BaAg2Pd [Cmcm, #63]
functional: r²SCAN
lattice constant a: 4.525 Å
lattice constant b: 11.04 Å
lattice constant c: 7.984 Å
density: 7.651 g/cm³
mean distance to the nearest neighbour: 2.831 Å
shortest distance from Pd to its first shell of neighbours: 2.749 Å